Calculated properties

Q: What does r2SCAN give for an In atom (bonded to 5 O; to 6 O without the defect; 2.17 Å from the defect) at an O vacancy (charge 0; the missing O was bonded to 3 In; nearest metals In at 2.1 Å, In at 2.2 Å, In at 2.8 Å, In at 3.6 Å and In at 3.6 Å) in amorphous In-Ga-Zn oxide (In:Ga:Zn = 10:1:1) (remark: not checked against measurements; a learned potential made the glass; it may ionize in a larger cell; includes a lasting rearrangement of the glass; with the core hole its sign may differ)?
A: The initial-state In 1s binding-energy shift (relative to its element's mean in the defect-free film) is 0.11 eV and the initial-state In 1s binding-energy shift (relative to the same atom without the defect) is 0.73 eV.